DFT results

PET-OMat-S (machine-learned potential) run on Nb4Ni9Ti2 [Cm] finished: shear modulus (Hill average) = 48.31 GPa, Young's modulus (Hill average) = 132.9 GPa, highest zone-centre vibration of the computed cell = 255.7 cm⁻¹, energy of mixing from Ti2Ni3 and Nb2Ni3 in the C2/m structure = 3.371 meV/atom, Poisson's ratio (Hill average) = 0.375, longitudinal speed of sound in a polycrystal = 5.426 km/s
MACE-MPA-0+D3(BJ) (machine-learned potential) run on ZrTi3Si4O16 [C2] finished: shear modulus (Hill average) = 84.30 GPa, Young's modulus (Hill average) = 222.1 GPa, highest zone-centre vibration of the computed cell = 886.0 cm⁻¹, energy of mixing from ZrSiO4 and TiSiO4 in the I41/a structure = 12.81 meV/atom, Poisson's ratio (Hill average) = 0.318, longitudinal speed of sound in a polycrystal = 8.335 km/s
MACE-MPA-0 (machine-learned potential) run on Ag2Pt3 [I4/mmm] finished: shear modulus (Hill average) = 49.91 GPa, Young's modulus (Hill average) = 135.4 GPa, elastic constant C11 = 269.4 GPa, elastic constant C12 = 84.22 GPa, elastic constant C13 = 131.0 GPa, elastic constant C33 = 187.1 GPa
PET-OMat-S (machine-learned potential) run on powellite (calcium molybdate) finished: shear modulus (Hill average) = 31.93 GPa, Young's modulus (Hill average) = 83.57 GPa, elastic constant C11 = 125.7 GPa, elastic constant C12 = 55.77 GPa, elastic constant C13 = 46.08 GPa, elastic constant C33 = 110.8 GPa; vs lab value: shear modulus 39.9 GPa (powellite, single crystal, 298 K, isotropic average), Young's modulus 103 GPa, C11 144.7 GPa (single crystal), C12 64.8 GPa (single crystal, 293 K), C13 44.8 GPa (single crystal, 293 K), C33 125.86 GPa (single crystal)
GGA-PBEsol run on Bi4CsKMg4Na2 [I4mm] finished: shear modulus (Hill average) = 9.28 GPa, Young's modulus (Hill average) = 23.53 GPa, highest zone-centre vibration of the computed cell = 266.7 cm⁻¹, energy of mixing from KNaMg2Bi2 and CsNaMg2Bi2 in the P4mm structure = 7.804 meV/atom, Poisson's ratio (Hill average) = 0.267, longitudinal speed of sound in a polycrystal = 2.471 km/s
PET-OMat-S (machine-learned potential) run on AlAu6Ba2Mg [R-3m] finished: shear modulus (Hill average) = 12.83 GPa, Young's modulus (Hill average) = 35.62 GPa, elastic constant C11 = 82.74 GPa, elastic constant C12 = 45.28 GPa, elastic constant C13 = 39.57 GPa, elastic constant C33 = 67.18 GPa
PET-OMat-S (machine-learned potential) run on ScTi5Co6 [Immm] finished: shear modulus (Hill average) = 60.40 GPa, Young's modulus (Hill average) = 158.5 GPa, Poisson's ratio (Hill average) = 0.313, longitudinal speed of sound in a polycrystal = 5.837 km/s, transverse speed of sound in a polycrystal = 3.048 km/s, elastic Debye temperature = 425.5 K
PET-MAD-S 1.6 (machine-learned potential) run on AgAuPd16 [C2/m] finished: shear modulus (Hill average) = 38.53 GPa, Young's modulus (Hill average) = 107.0 GPa, highest zone-centre vibration of the computed cell = 211.9 cm⁻¹, energy of mixing from Pd8Au and Pd8Ag in the I4/mmm structure = 0.117 meV/atom, Poisson's ratio (Hill average) = 0.389, longitudinal speed of sound in a polycrystal = 4.171 km/s